Simulation summary

HISS predicts that BaRhPdSb₂ (P4/nmm) has a D(E) averaged from about 0.2 eV below to about 0.2 eV above EF of 0.386 states/eV per atom.
DFT-PBEsol predicts that Sb_Te in Rb₂TeCl₂Br₄ (I4/m) (site fraction 1/4) has a lattice parameter a of 7.490 Å, a cell parameter along the c axis of 10.47 Å, an average bond length at the dopant site (6 nearest neighbors) of 2.628 Å and a volume change per atom of -0.433 %.
DFT-PBEsol gives Co_Ge in Hf₅Ge₃ (P6₃/mcm) (site fraction 1/12) (remark: doubtful) a substitution energy E_sub of 1.7 eV.
DFT-r2SCAN gives V_Al⁰ in D019 trinickel aluminide (24-atom supercell) a D(E) averaged from about 0.4 eV below to about 0.4 eV above EF of 0.774 states/eV per atom, a near-EF spin polarization of -54.51 %, a total magnetic moment per cell of 6.756 Bohr magnetons and a maximum atom-resolved spin moment of 0.477 Bohr magnetons.
DFT-r2SCAN gives the (100) face of Ba₄PBiO (I4mm) (film thickness 7.7 Å) a surface energy σ of 0.6 J m⁻².
DFT-PBEsol predicts that the (100) surface of Mg2ScZn (I4/mmm) (9.0 Å film) has a D(E) averaged from about 0.2 eV below to about 0.2 eV above EF of 0.655 states/eV per atom.
DFT-PBEsol predicts that In_Ge in GeO₂ (germanium dioxide) (Pnma) (site fraction 1/8) has a total magnetic moment per cell of 0.999 Bohr magnetons and a maximum atom-resolved spin moment of 0.171 Bohr magnetons.
DFT-r2SCAN gives V_Cu⁰ in MgPd₉Cu₂ (P4/mmm) (48-atom host supercell, chemical potentials taken from the elemental phases) a defect formation energy of 1.4 eV.